Computed values

- Ba6MgZnO8 (space group No. 155): DFT (LDA) (remark: doubtful: it includes the strain energy of another functional's geometry) Ba3ZnO4–Ba3MgO4 mixing energy (R-3c endmembers as reference) 0.186 meV atom⁻¹
- Z phase (TaCrN): DFT (LDA) E_form -1.04 eV/atom
- rock-salt yttrium monophosphide: DFT (r2SCAN) G_Hill 64.42 GPa, Young's modulus E in the Hill approximation 156.0 GPa, elastic modulus C11 207.1 GPa, elastic modulus C12 31.45 GPa, elastic modulus C44 52.25 GPa, maximum phonon frequency at Γ (simulation cell) 286.5 cm^-1
- SrAg2Se2 (space group No. 139): DFT (PBEsol) (remark: doubtful) ε(0) 30.0
- Zr2VIn3 (space group R-3m), on the lattice of Zr2VAl3: PBEsol+SOC total magnetic moment per atom 0.13 μB/atom
- Ir2Au (space group No. 139): DFT (LDA) electronic DOS in a window of about ±0.2 eV centered on the Fermi energy 1.046 states/eV per atom, mean Fermi speed 3.987 10⁵ m/s
- Rb2HgBr3Cl (space group No. 8): DFT (PBEsol) minimum optical phonon frequency ω_min at the Γ point (imaginary modes negative) 13.81 cm^-1, average electronic part of the relative permittivity 3.522, isotropically averaged refractive index n(λ → ∞) 1.877
- CsLiGeF6 (space group P312): DFT (r2SCAN) (remark: without LO-TO splitting) maximum zone-center phonon frequency (no LO-TO splitting) 610 cm^-1
- ZnIn2SnN4 (space group No. 121): mBJ reciprocal of the direction-averaged inverse hole effective mass 0.289 m₀
- Mg2ZrN2 (space group P-3m1), -2% uniaxial strain along [0001]: DFT (LDA) electronic DOS in a window of about ±0.2 eV centered on the Fermi energy 0.245 states/eV per atom
- SnSiC (space group No. 164), uniaxial strain ∥ [1-100]: -3%: rVV10 electronic DOS in a window of about ±0.2 eV centered on the Fermi energy 0.118 states/eV per atom
- W2NbB2 (space group P4/mbm): DFT (r2SCAN) phonon-induced electrical resistivity parallel to the basal plane at room temperature 25.59 μΩ·cm, phonon resistivity ρph parallel to c at room temperature 42.27 μΩ·cm, λep 0.799, electron mean free path (EMFP) at room temperature 3.867 nm